optB88-vdW predicts that orthorhombic TeSe3O8 (Ama2, no. 40) (-3% uniaxial strain along [010]) has a calculated band gap of 3.12 eV.

DFT (r2SCAN) gives cubic Mg2La (Fd-3m, no. 227) a calculated band gap of 0.00 eV. Measurements on it find a band gap of 0 eV (C15, a metal, no gap).

GW (G0W0@r2SCAN) gives monoclinic lanthanum hafnium oxide (C2/m, no. 12) a calculated band gap of 5.72 eV. As measured, La2Hf2O7 (amorphous) has an optical gap of 5.43 eV (film, indirect, annealed at 850 C, transmittance Tauc plot).

DFT (PBEsol) gives monoclinic Ga2S3 (Cc) a calculated band gap of 1.76 eV. As measured, it has an optical gap of 3.44 eV (α, monoclinic).

BEEF-vdW predicts that rhombohedral niobium indium carbide (R3m, no. 160) has a calculated band gap of 0.00 eV. Experiment gives Nb2InC (P63/mmc) a band gap of 0 eV (a metal, no gap).

HISS predicts that triclinic iodine trichloride (P-1, no. 2) has a calculated band gap of 3.44 eV.

DFT (r2SCAN) predicts that tetragonal MnPb2 (I4/mcm, no. 140) (+1.5% shear strain between [110] and [001]) has a calculated band gap of 0.00 eV.

DFT (r2SCAN) gives InAlSe2 (C2/c) a calculated band gap of 0.62 eV.